Simulation summary

crystal  symmetry  method  static k value  observed
Sr2YWO6  P21/c, monoclinic  PBEsol+U  23  -
aluminum nitride  R3m, rhombohedral  DFT-r2SCAN  8  AlN (wurtzite, P63mc): static permittivity = 8.5 (300 K)
Mn3TiO8  P63mc  r2SCAN+U and HSE06  19  -
La2MgHfO6  P21/c  DFT-r2SCAN  27  -